Computed values

V-for-W substitution in amorphous Ta₄₀W₃₅Si₂₅, unweighted average over sites | r²SCAN (remark: a learned potential made the glass) | QTAIM charge of V 0.63 e | volume of the Bader basin of V 11.3 Å³ | local moment on the V atom 0 Bohr magnetons | dNN of V 2.41 Å